Calculated properties

Crystal & Symmetry & Case & Theory & Energy of formation [eV] \\
\hline
NbV2 & No. 227 & neutral missing Nb atom (Va_Nb), 24-atom supercell, Nb-rich conditions & r2SCAN+SOC & 5.61 \\